Calculated properties

[DFT-r2SCAN] tetragonal La4AgGa3 (P4/mmm): Im ε_inter at ħω = 3 eV = 10, Im ε_inter at ħω = 5 eV = 6.7
[DFT-r2SCAN] Zr6NiIr5 (Immm): Im ε_inter at ħω = 0.5 eV = 98, Im ε_inter at ħω = 0.75 eV = 74, Im ε_inter at ħω = 1 eV = 38, Im ε_inter at ħω = 1.25 eV = 23, Im ε_inter at ħω = 1.5 eV = 19, Im ε_inter at ħω = 2 eV = 12
[DFT-r2SCAN] tetragonal CaSc4Rh5 (P4/mmm): Im ε_inter at ħω = 0.5 eV = 91, Im ε_inter at ħω = 0.75 eV = 47, Im ε_inter at ħω = 1 eV = 38, Im ε_inter at ħω = 1.25 eV = 25, Im ε_inter at ħω = 1.5 eV = 17, Im ε_inter at ħω = 2 eV = 9.9
[DFT-r2SCAN] orthorhombic La3Zn2Si3 (Cmcm): Im ε_inter at ħω = 3 eV = 13, Im ε_inter at ħω = 5 eV = 9.6
[DFT-r2SCAN] orthorhombic V12RhSi3 (Pmmm): Im ε_inter at ħω = 3 eV = 20, Im ε_inter at ħω = 5 eV = 9.8
[DFT-r2SCAN] tetragonal Mn2Hg5 (P4/mbm): Im ε_inter at ħω = 3 eV = 13, Im ε_inter at ħω = 5 eV = 3.8
[r2SCAN+rVV10] rhombohedral BaSrNiCu (R3m): Im ε_inter at ħω = 3 eV = 6.0, Im ε_inter at ħω = 5 eV = 2.9
[DFT-r2SCAN] tetragonal TiTaNbRh (P4mm): Im ε_inter at ħω = 3 eV = 17, Im ε_inter at ħω = 5 eV = 12
[DFT-r2SCAN] tetragonal CaYCu4Si4 (P4/mmm): Im ε_inter at ħω = 0.5 eV = 28, Im ε_inter at ħω = 0.75 eV = 26, Im ε_inter at ħω = 1 eV = 25, Im ε_inter at ħω = 1.25 eV = 16, Im ε_inter at ħω = 1.5 eV = 13, Im ε_inter at ħω = 2 eV = 13
[DFT-r2SCAN] orthorhombic Ti2Ru (Cmcm): Im ε_inter at ħω = 0.5 eV = 59, Im ε_inter at ħω = 0.75 eV = 38, Im ε_inter at ħω = 1 eV = 26, Im ε_inter at ħω = 1.25 eV = 30, Im ε_inter at ħω = 1.5 eV = 32, Im ε_inter at ħω = 2 eV = 29
[DFT-r2SCAN] Pd3Ag4Au2 (C2/m): Im ε_inter at ħω = 0.5 eV = 74, Im ε_inter at ħω = 0.75 eV = 33, Im ε_inter at ħω = 1 eV = 25, Im ε_inter at ħω = 1.25 eV = 20, Im ε_inter at ħω = 1.5 eV = 18, Im ε_inter at ħω = 2 eV = 14
[DFT-r2SCAN] hexagonal Zr3Ni2AuZn3 (P-62m): Im ε_inter at ħω = 0.5 eV = 86, Im ε_inter at ħω = 0.75 eV = 31, Im ε_inter at ħω = 1 eV = 23, Im ε_inter at ħω = 1.25 eV = 19, Im ε_inter at ħω = 1.5 eV = 23, Im ε_inter at ħω = 2 eV = 33